formation of SiH(CH2)(CH3)2 and NH3 from SiH(CH3)3 and NH2 via gas-phase abstraction | CCSD(T)//ωB97X-D3(BJ) (remark: the same calculation in ωB97M-V missed its lab check on activation energies) | activation enthalpy at 298 K relative to the separated reactants on the doublet surface 34.7 kJ/mol
α-cristobalite SiO2(101) with 4.9 single silanols per nm², reaction O-Si(OEt)3* → O-SiH(OEt)2* + MeCH=O (β-hydride elimination; following O-H* + Si(OEt)4 → O-Si(OEt)3* + EtOH; the grafted Si is bonded to one O of the surface), 1.63 nm² cell | rev-vdW-DF2//r2SCAN+rVV10 (remark: not checked against measurements) | energy change of reaction, final state = separated products 2.10 eV | reaction energy to the adsorbed products, before desorption 1.76 eV | desorption energy of the gaseous product 0.34 eV
a free-standing (010) film of 6 cation layers cut from monoclinic (P21/c) Hf0.5Zr0.5O2, Hf and Zr in alternate planes, with 1 × (3 O replaced by 2 N) on each face per 27 Å² cell | r2SCAN+rVV10 (remark: not checked against measurements) | avg. O bond length (O CN = 4, higher-E_vac side) 2.21 Å | Bader charge averaged over O atoms bound to 4 cations on the face of higher vacuum level -1.38 e
amorphous gallium-zinc oxide (5:1 Ga:Zn), O atom (neighbours Ga at 1.86 Å (which has 4 O), Ga at 1.86 Å (4 O), Ga at 1.97 Å (4 O); 2.4 Å from the defect) at an O vacancy (charge 0; the missing O was bonded to 3 Ga; nearest metals Ga at 1.4 Å, Ga at 1.6 Å, Ga at 2.0 Å, Ga at 2.8 Å and Zn at 3.1 Å), broadening width 1 eV, energies corrected to reproduce the experimental peak in ZnO | r2SCAN with a full core hole (remark: such values missed their lab check; a learned potential made the glass) | oxygen K-edge photoabsorption onset (defined by σ reaching 0.25 Mb) 532.58 eV | O K-edge XAS centroid (528–548 eV) 538.70 eV | position of the 1st of 2 absorption peaks at the O K edge 534.3 eV | energy of the 2nd of 2 peaks in the O K-edge XANES 536.9 eV